| formula | case | theory | remark | result |
|---|---|---|---|---|
| C at the coincidence interface of Ir(111) with Ti(0001) | one solute atom per 1.02 nm², matched at 16:13 surface cells, rotated by 13.9°, Ti strained by 2.7% and 2.7% | RPBE | not checked against measurements; an idealized interface, with no sites tried inside the Ti; the interface's composition is only metastable; a lower structure may exist | energy change on moving the solute from an interstitial site in bulk Ir to the most stable segregation site -2.08 eV |
| H segregant at the N-terminated Ir(111)/TiN(111) coincidence interface | one solute atom per 1.02 nm², with TiN strained 0.8% and 0.8% to fit a 16:13 surface-cell match at 13.9° rotation | RPBE | not checked against measurements; an idealized interface, with no sites tried inside the TiN | energy change on moving the solute from an interstitial site in bulk Ir to the most stable segregation site -1.01 eV |
| N-doped Ir Σ5 (310)[001] symmetric tilt grain boundary (fcc) | one segregated atom for every 0.94 nm² of boundary | RPBE | the same calculation in r2SCAN missed its lab check | energy change on moving the solute from an interstitial site in bulk Ir to the most stable segregation site -1.42 eV |
| Ir(111)/bcc Ta(110) CSL heterointerface containing N | 0.77 nm² of interface per solute atom, supercell with 6:5 surface cells, rotation angle 19.5°, in-plane strains in Ta of 0.8% and -1.3% | RPBE | not checked against measurements; an idealized interface, with no sites tried inside the Ta | energy change on moving the solute from an interstitial site in bulk Ir to the most stable segregation site -4.57 eV |
| B at the Ir/α-Al2O3 coincidence phase boundary, (111) plane of Ir against the Al-terminated (0001) plane of α-Al2O3 | one solute atom per 0.77 nm², with Al2O3 strained -1.1% and -1.1% to fit a 3:1 surface-cell match at 30° rotation | PBEsol | not checked against measurements; an idealized interface, with no sites tried inside the Al2O3; the cell's two interfaces act on each other across the thin layer | energy change on moving the solute from an interstitial site in bulk Ir to the most stable segregation site -1.64 eV |
| N dopant at the coincidence-site-lattice interface between Ir(111) and two stacked graphene sheets | 1 solute per 0.83 nm², 13:16 surface-cell coincidence, twist 13.9°, graphene strain -0.5% and -0.5% | r2SCAN+rVV10 | not checked against measurements; an idealized interface, with no sites tried inside the graphene | energy change on moving the solute from an interstitial site in bulk Ir to the most stable segregation site -3.04 eV |
| C segregated to the coincidence interface between Ir(111) and N-terminated wurtzite AlN(000-1) | ground-state interstitial site, one solute per 0.77 nm² of interface, 4:3 surface-cell match, rotation angle 30°, AlN under 1% and 1% in-plane strain | r²SCAN | not checked against measurements; an idealized interface, with no sites tried inside the AlN | E_seg vs. interstitial solute in bulk Ir (E_seg < 0: segregation favored) -1.71 eV |
| C atom at the coherent Ir/Ru interface with Ir(111) ∥ Ru(0001) | 0.77 nm² of interface per solute atom, supercell with 1:1 surface cells, rotation angle 0°, in-plane strains in Ru of 0.5% and 0.5% | PBEsol | not checked against measurements; an idealized interface, with no sites tried inside the Ru | energy change on moving the solute from an interstitial site in bulk Ir to the most stable segregation site -0.47 eV |